According to r2SCAN+U, Eu2Fe(BO3)2 (space group C2/m) has an a-axis hole effective mass of 5.8 m_e and a hole effective mass along b of 11 m_e.
According to DFT-r2SCAN, Tl3Ca2HgF9 (space group P-3m1) has a mh (∥ ab) of 13 m_e and a c-axis hole effective mass of 19 m_e.
According to r2SCAN+U, UTiF6 (space group Immm) has an a-axis hole effective mass of 21 m_e, a hole effective mass along b of 24 m_e and a c-axis hole effective mass of 30 m_e.
At the r2SCAN+rVV10 level, C7H8O3S (space group P2_12_12_1) shows an a-axis hole effective mass of 2.2 m_e, a hole effective mass along b of 11 m_e and a c-axis hole effective mass of 40 m_e.
At the DFT-r2SCAN level, CsSr2TaO5 (space group Immm) shows a hole effective mass along b of 4.1 m_e, an a-axis hole effective mass of 5.8 m_e and a c-axis hole effective mass of 8.8 m_e.
At the DFT-r2SCAN level, AmReH9 (space group P6_3/mmc) shows a mh (∥ ab) of 1.8 m_e and a c-axis hole effective mass of 1.9 m_e.
According to r2SCAN+U+rVV10, RbCaCoBr5 (space group C2/c) has a hole effective mass at 5° from the normal to the bc plane of 5.5 m_e, a hole effective mass along b of 13 m_e and a hole band mass in a direction inclined at 5° to [001] of 13 m_e.
According to DFT-r2SCAN, BaGaAlO4 (space group C2) has a hole effective mass mh* at 17° from [100] of 1.9 m_e, a mh* (17° from c*) of 3.9 m_e and a hole effective mass along b of 11 m_e.
At the r2SCAN+rVV10 level, GeNTe (space group Cm) shows a hole effective mass along b of 2.4 m_e, a hole effective mass mh* at 10° from [100] of 2.6 m_e and a mh* (10° from c*) of 6.1 m_e.
At the DFT-r2SCAN level, Bi5Nb2O12 (space group C2/m) shows a c-axis hole effective mass of 1.1 m_e and a hole effective mass along b of 6.3 m_e.
At the DFT-r2SCAN level, Li2AgTcF8 (space group Cmmm) shows a hole effective mass along b of 20 m_e and an a-axis hole effective mass of 20 m_e.
According to DFT-r2SCAN, NaPr(SeO4)2 (space group P-1) has an effective mass of holes at an angle of 20° to [11−1] of 3.6 m_e, an effective mass of holes at an angle of 12° to [011] of 5.0 m_e and a hole effective mass mh* at 20° from [100] of 25 m_e.